Simulation summary

crystal, symmetry, experimental value, functional, remark, result
Pd₇Mg₃P₂, Cmmm, -, r2SCAN, -, interband imaginary permittivity ε″ at 3 eV 11; interband imaginary permittivity ε″ at 5 eV 3.9
PdTa₂Se₄S₂, C2/m, -, HSE06, -, calculated Eg (with SOC) 0.00 eV
W₄Hf₉As, P6₃/mmc, -, r2SCAN, -, ΔEf -0.28 eV per atom
CrB-type NbB, -, Debye temperature 566 K (0 K), r2SCAN, "metallic, and in good metals electrons carry most of the heat", electronic thermal conductivity κe at 300 K estimated using the Wiedemann-Franz law 76 W/m-K; B/G 1.30; longitudinal sound velocity vL 8.56 km/s; sound velocity vT (shear mode) 5.28 km/s; average elastic wave velocity vm 5.82 km/s; Debye temperature θD 770 K; minimum lattice thermal conductivity 2.1 W/m-K
Ag2SiSe3, Cc, -, r2SCAN+SOC, -, valence-band spin-splitting energy 17 meV; energy separation of the spin-split conduction bands 0.00 meV; spin-splitting coefficient αCB 0.15 eV Å
MoCeSrN₄, P2₁/m, -, r2SCAN, -, conduction-band effective mass along b 13 m0; electron effective mass at 14° from the a axis 19 m0
CuFeY₂C, P4/mmm, -, r2SCAN, -, product of resistivity and electron mean free path along the least favourable axis 25.8 ×10⁻¹⁶ Ω m²
Mg₃Cs₄H₁₀, Cmce, -, r2SCAN, -, calculated bandgap energy 3.76 eV
Mg6ZrSn, Amm2, -, r2SCAN, -, magnitude of ms(Zr) with SOC 0.47 μB
ZnAu₂Mg₃, Cmmm, -, r2SCAN, -, V/N 17.4 Å³/atom
NiTiGe₂, P4/nmm, -, r2SCAN, -, interband imaginary permittivity ε″ at 0.5 eV 68; interband imaginary permittivity ε″ at 0.75 eV 42; interband imaginary permittivity ε″ at 1 eV 38; interband imaginary permittivity ε″ at 1.25 eV 33; interband imaginary permittivity ε″ at 1.5 eV 29; interband imaginary permittivity ε″ at 2 eV 23
PtFeSbO₆, P3̄1c, -, r2SCAN+U, -, me* (DOS) 16 m0; conduction band effective density of states Nc at 300 K 1.6e+21 cm⁻³; energy difference from the first conduction band to the next with the same spin 0.00 eV; hole effective mass mh* 2.2 m0; density-of-states mass md* for holes 4.8 m0; NV (300 K) 2.7e+20 cm⁻³